Calculated properties

Crystal, Space group, Method, Bulk elastic modulus [GPa]
Ba₂SrSnTe₄, Amm2, PET-OMAD-S (machine-learned potential), 30
Mg₃SiGe, Pmc2₁, PET-OMAD-S (machine-learned potential), 56
ordered Mg₂IrGe₀.₅Si₀.₅, P6̄m2, PBEsol, 114
ordered SrBiO₂Br₀.₅Cl₀.₅, Pm, MACE-MPA-0 (machine-learned potential), 35
Na₄NiPtSe₄, Cm, MACE-MPA-0 (machine-learned potential), 34
MgRh2Zn2, P4/mbm, PET-OMat-S (machine-learned potential), 131
Co4NiCu2, R3m, MACE-MPA-0 (machine-learned potential), 187
In3AlP2SbAs, Cm, PBEsol, 60
Co₂IrNi₃GeSi₅, Pmm2, MACE-MPA-0 (machine-learned potential), 174
AtBr2Cl, Cmc21, PET-MAD-S 1.6+D3(BJ) (machine-learned potential), 13
Hf2V3W4, Immm, PET-MAD-S 1.6 (machine-learned potential), 170
CaMg₅P₄, P3̄m1, PET-MAD-S 1.6+D3(BJ) (machine-learned potential), 64
Hf₃NbC₂Si₂, P3m1, PBEsol, 185
ordered Zr₀.₂₅Ti₀.₇₅CoGe, Cm, PET-OMat-S (machine-learned potential), 139
MnFeNiGa, F-43m, PET-OMat-S (machine-learned potential), 176
Ra₂ScSbO₆, Fm3̄m, PET-MAD-S 1.6 (machine-learned potential), 127